First-principles data

1. LiO2 (Fm-3m): HSE06 hybrid DFT average DOS within approximately ±0.2 eV of the Fermi level 0.555 states/eV per atom, average Fermi velocity 7.746 10⁵ m/s, energy per atom referenced to the Pnnm structure 1495 meV per atom
2. Co5Cu (Cmmm), +2.25% biaxial strain parallel to (100), zero out-of-plane strain: HSE06 hybrid DFT calculated bandgap 0.00 eV